Calculated properties

DFT (r2SCAN) run on In8Ge7O24(CO4) (space group P1, No. 1), (010) surface plane finished: γ_surf = 0.94 J m-2
DFT (r2SCAN) run on Hf2TiO6 (space group Pbca, No. 61), (120) surface plane finished: γ_surf = 1.58 J m-2